MgHg4Se2Te3 (I-4m2) was studied in LDA, where its mean atomic volume equals 30.4 Å^3/atom.

Within HSE06, KCdPS4 (I-4, #82) is found to have a mean atomic volume of 30.3 Å^3/atom.

Within PBEsol, PtNi4In (P-6m2, #187) is found to have a mean atomic volume of 12.8 Å^3/atom.

Al4W5 (P-3m1, #164) was studied in PET-OMAD-S (machine-learned potential), where its mean atomic volume equals 15.2 Å^3/atom.